DFT results

near-interface N_O plus H in an a-HfO₂/a-InGaZn₄O₇ stack, 2.7 Å into the a-InGaZn₄O₇ from interface 1 / DFT-HSE06 (remark: one site in one model; includes a wider rearrangement of the stack; the passivant doesn't stay bonded at the defect; not checked against measurements) / binding energy versus interstitial H 5.8 Å into amorphous InGaZn₄O₇, positive if bound, p-type limit with EF at the a-InGaZn₄O₇ VBM: 0.59 eV